Ge(001)-(2×1):H at an in-plane strain of +1.5%, reaction H* + H* → H2(g) (recombinative desorption; both atoms leave one Ge atom) with both atoms from the first of two neighbouring top atoms that aren't dimerised (GeH-H and GeH-H), lateral cell area of 2.64 nm² by RPBE//r2SCAN+rVV10 (remark: r2SCAN+rVV10 missed its lab check on barriers) -> activation barrier 1.56 eV, reverse barrier from the adsorbed products 0.78 eV
amorphous InGaZnO4 with 6.9 OH/nm², reaction O-H* + Si(OEt)4 → O-Si(OEt)3* + EtOH (first ligand exchange), lateral cell area of 1.16 nm² by ωB97M-V//r2SCAN+rVV10 (remark: r2SCAN+rVV10 missed its lab check on barriers; a more strongly bound state lies off this path; one patch of a glass that a learned potential made) -> barrier height referenced to the adsorbed state 0.75 eV
silicon (100)-(2×1) with a single hydrogen on each dimer atom, etch step (*Si)2SiCl2 + HCl(g) → (*Si)SiCl3 + *SiH (HCl breaking the Si-Si back bond; once the site has reacted with 1 HCl), A = 1.18 nm² per surface cell by rev-vdW-DF2//r2SCAN+rVV10 (remark: r2SCAN+rVV10 missed its lab check on barriers; a higher saddle may lie on the way; a lower path may exist; other bonds change too) -> E(TS) − E(adsorbed state) 1.73 eV, ETS relative to the separated reactants 1.55 eV, reverse barrier from an intermediate 1.27 eV
hydroxylated rutile SnO2(110), with 4.7 terminal OH and 4.7 bridging OH per nm², reaction O-H* + Sn(NMe2)4 → O-Sn(NMe2)3* + HNMe2 (first ligand exchange), 1.29 nm² cell by RPBE//r2SCAN+rVV10 (remark: r2SCAN+rVV10 missed its lab check on barriers; a barrierless path may exist; sensitive to the slab's thickness) -> barrier height referenced to the adsorbed state -0.29 eV, TS energy vs. separated reactants 0.47 eV
otherwise H-saturated Si(001)(2×1) containing rebonded SB steps, reaction SiH3CH3(g) → SiH2CH3* + H* (dissociative adsorption) at two neighbouring rebonded atoms at a step's foot (bare Ge and bare Ge), lateral cell area of 4.73 nm² by rev-vdW-DF2//r2SCAN+rVV10 (remark: r2SCAN+rVV10 missed its lab check on barriers) -> barrier height referenced to the adsorbed state 0.25 eV, TS energy vs. separated reactants -0.36 eV, activation energy of the reverse reaction 1.53 eV
H-covered In0.5Ga0.5P(001)-2×2, reaction GaCH3(g) + H* → GaH(CH3)* (insertion in a surface bond) at a surface P atom, one H on each dimer, 1.28 nm² cell by HSE06-D3(BJ)//r2SCAN+rVV10 (remark: not checked against measurements; one random arrangement of the alloy) -> barrier height referenced to the adsorbed state 0.63 eV, TS energy vs. separated reactants -0.28 eV, activation energy of the reverse reaction 1.39 eV
amorphous SiO2 with 4.1 OH/nm², reaction Mo(MeCp)(CO)2(NO) → Mo(MeCp)(CO)(NO)* + CO (Mo(MeCp)(CO)2(NO) = dicarbonyl(methylcyclopentadienyl)(nitrosyl)molybdenum), slab cell with a surface area of 1.45 nm² by rev-vdW-DF2//r2SCAN+rVV10 (remark: r2SCAN+rVV10 missed its lab check on barriers; a lower path may exist; one patch of a glass that a learned potential made; the slab has a lower form) -> surface reaction barrier starting from the adsorbed state 1.94 eV, apparent activation energy relative to the separated reactants 0.90 eV
amorphous Si3N4 with 4.3 NH2 and 4.3 NH per nm², reaction N-H* + Ru(dmbd)(CO)3 → N-Ru(CO)3(dmbd·H)* (Ru(dmbd)(CO)3 = tricarbonyl(2,3-dimethylbutadiene)ruthenium), 1.16 nm² cell by optB88-vdW//r2SCAN+rVV10 (remark: r2SCAN+rVV10 missed its lab check on barriers; a lower path may exist; its edge-sharing tetrahedra may be unusually reactive; one patch of a glass that a learned potential made; the slab has a lower form) -> surface reaction barrier starting from the adsorbed state 1.90 eV, apparent activation energy relative to the separated reactants 0.98 eV
bare W(110), reaction iPrOH → OiPr* + H* (by O-H scission; iPrOH = isopropanol), 1.13 nm² cell by RPBE//r2SCAN+rVV10 (remark: r2SCAN+rVV10 missed its lab check on barriers) -> surface reaction barrier starting from the adsorbed state 0.50 eV, apparent activation energy relative to the separated reactants 0.23 eV
O-terminated TiN(111) with 1 ML O on the sites of the next N layer and H on 1/3 of the O atoms, reaction O-H* + MoCp2H2 → O-MoH(C5H5)2* + H2 (MoCp2H2 = bis(cyclopentadienyl)dihydridomolybdenum), slab cell with a surface area of 0.93 nm² by r2SCAN+rVV10 (remark: this method missed its lab check on barriers; from a constrained structure, not a true saddle) -> surface reaction barrier starting from the adsorbed state 1.25 eV, apparent activation energy relative to the separated reactants 0.15 eV
clean GaAs(001)-c(4×4)β, reaction Ga(CH3)3(g) → Ga(CH3)2* + CH3* (dissociative adsorption) at the two atoms of one dimer (bare As and bare As), the dimer is the middle one of its block, 1.28 nm² cell by HSE06-D3(BJ)//r2SCAN+rVV10 (remark: r2SCAN+rVV10 missed its lab check on barriers) -> barrier height referenced to the adsorbed state 1.36 eV, TS energy vs. separated reactants 0.62 eV, activation energy of the reverse reaction 2.01 eV, energetic span δE, max(Ej − Ei) with state j after state i 1.36 eV
hydrogenated amorphous silicon carbonitride (a-SiCN:H, 21 at.% H, Si46N32C26H28 cell), reaction Si-H + H2O → Si-OH + H2 of one molecule with one Si-H bond, attack at Si with 1 H, 1 N and 2 C nearest neighbors, breaking a typical 1.49 Å bond to H, itself attached to 1 Si by rev-vdW-DF2 on r2SCAN+rVV10 geometries (remark: barely checked against measurements; the glass is a bond-switching model; other bonds change too; this glass's gap and easiest reactions may be those of defects; probably about 0.2 eV too low, to judge by coupled cluster on molecules) -> activation barrier ΔE‡ referenced to the molecule's most stable precursor state at the bond 1.63 eV
otherwise H-covered GaN(0001), with one Sc atom in the nearest like top site that isn't bonded to the site, reaction NH3(g) + CH3* → NH2* + CH4(g) (exchange with a surface group; the molecule's H atom bonds to the surface group's C atom, and the rest of the molecule stays on the surface) at a surface Ga atom, H on three top atoms in four, a neighbouring Ga bears H, 1.05 nm² cell by RPBE//r2SCAN+rVV10 (remark: not checked against measurements; the barrier may be largely the molecule's release from another site; the surface rearranged as it relaxed) -> barrier height referenced to the adsorbed state 1.62 eV, TS energy vs. separated reactants 1.32 eV, reverse barrier from the adsorbed products 0.34 eV
amorphous Al2O3 with 7.2 OH/nm², reaction GaMe3 → GaMe2* + Me* (GaMe3 = trimethylgallium), slab cell with a surface area of 1.11 nm² by HSE06-D3(BJ)//r2SCAN+rVV10 (remark: r2SCAN+rVV10 missed its lab check on barriers; includes a surface proton's move; one patch of a glass that a learned potential made; other bonds change too; the slab has a lower form) -> surface reaction barrier starting from the adsorbed state 1.70 eV
otherwise H-covered 4H-SiC(0001) with bilayer steps, reaction SiH2(g) → SiH2* (addition to dangling bonds; the Si atom bridges the two sites) at an atom of a step's edge and a top atom bonded to it (bare C and bare Si), 2.62 nm² cell by r2SCAN+rVV10 (remark: this method missed its lab check on barriers; no saddle was found) -> ΔE‡ (from the start of the path) 0.00 eV
amorphous HfO2 with 6.7 OH/nm², reaction C2H5O* + H2 → EtOH + H* at a full inhibitor layer of ethanol (bound by EtOH + OH* → C2H5O* + H2O; 5.9 per nm²), slab cell with a surface area of 1.19 nm² by ωB97M-V//r2SCAN+rVV10 (remark: r2SCAN+rVV10 missed its lab check on layers' densities and losses; one patch of a glass that a learned potential made; the reference surface relaxed to a lower form) -> surface reaction barrier starting from the adsorbed state 1.30 eV, apparent activation energy relative to the separated reactants 1.11 eV, reaction energy with the products still adsorbed, referenced to the separated reactants 0.86 eV, overall energy change of reaction from isolated reactants to isolated products 1.58 eV, reaction energy for desorption of the gaseous product 0.72 eV
a-Na2Si2O5, reaction Si-O + H2O → Si-OH + H-O of one molecule with one Si-O bond, averaged over 3 representative bonds by PBE0-D3(BJ) on r2SCAN+rVV10 geometries (remark: barely checked against measurements; a learned potential made the glass; probably about 0.2 eV too low, to judge by coupled cluster on molecules; the search is unsure in glasses with a metal; at some sites the attacked bond doesn't fully break; includes the molecule's move from another atom, where it may react more easily; at some sites a higher saddle may lie on the way) -> activation barrier ΔE‡ referenced to the molecule's most stable precursor state at the bond 1.52 eV
hydroxylated monoclinic ZrO2(-111) facet bearing 4.5 bridging OH groups per square nanometer, reaction RuCp2 → Ru(C5H5)* + C5H5* (RuCp2 = bis(cyclopentadienyl)ruthenium), slab cell with a surface area of 1.33 nm² by r2SCAN+rVV10 (remark: this method missed its lab check on barriers; the saddle may be that of another motion) -> surface reaction barrier starting from the adsorbed state 2.24 eV, apparent activation energy relative to the separated reactants 1.35 eV
amorphous MoO3 with 4.1 × 10¹⁴ OH/cm² (model of Mo native oxide), reaction O-H* + MoO2Br2 → O-MoOBr2(OH)*, slab cell with a surface area of 1.46 nm² by HSE06-D3(BJ)//r2SCAN+rVV10 (remark: r2SCAN+rVV10 missed its lab check on barriers; from a constrained structure, not a true saddle; one patch of a glass that a learned potential made) -> surface reaction barrier starting from the adsorbed state 0.66 eV, apparent activation energy relative to the separated reactants -0.17 eV
amorphous MgSiO3, reaction Mg-O + H2O → Mg-OH + H-O of one molecule with one Mg-O bond, at one 3.04 Å bond picked as typical, with the attacked Mg bonded to 5 O, and the leaving O to 2 Si at angles of 77° and 149° to the bond by r2SCAN+rVV10 (remark: barely checked against measurements; a learned potential made the glass; other bonds change too; probably about 0.2 eV too low, to judge by coupled cluster on molecules; the search is unsure in glasses with a metal; includes the molecule's move from another atom, where it may react more easily; the attacked bond doesn't fully break) -> activation barrier ΔE‡ referenced to the molecule's most stable precursor state at the bond 1.82 eV
bare Mo(110), etch step CHF3(g) → CHF2 (on 3 Mo) + F (on 3 Mo) (CHF3 breaking its C-F bond), 1.12 nm² cell by r2SCAN+rVV10 (remark: not checked against measurements) -> E(TS) − E(adsorbed state) 0.96 eV, ETS relative to the separated reactants 0.70 eV, activation energy of the reverse reaction 2.78 eV, highest overall barrier between any state and a later state on the energy profile 0.96 eV
a-Al3O3N, reaction Al-O + H2O → Al-OH + H-O of one molecule with one Al-O bond, for a single 1.74 Å bond selected for its low transition-state energy, attacked Al coordinated by 3 O and 1 N, leaving O by 3 Al at 117° and 126° to that bond by r2SCAN on r2SCAN+rVV10 geometries (remark: barely checked against measurements; a learned potential made the glass; other bonds change too; probably about 0.2 eV too low, to judge by coupled cluster on molecules; the search is unsure in glasses with a metal; includes the molecule's move from another atom, where it may react more easily; the attacked bond doesn't fully break) -> activation barrier ΔE‡ referenced to the molecule's most stable precursor state at the bond 0.72 eV
sixfold-coordinated site on GaF3(01-12), ligand transfer F* + AlCl(CH3)2 → Cl* + AlF(CH3)2, which hands Cl to a top Ga atom (originally bonded to 6 F), A = 2.01 nm² per surface cell by rev-vdW-DF2//r2SCAN+rVV10 (remark: r2SCAN+rVV10 missed its lab check on barriers; a higher saddle may lie on the way; a lower path may exist) -> ΔE‡ relative to the initial state 0.88 eV, ETS relative to the separated reactants -1.11 eV, reverse barrier from the adsorbed products 1.58 eV, effective barrier including desorption, defined as the largest rise from any state to a later state 2.22 eV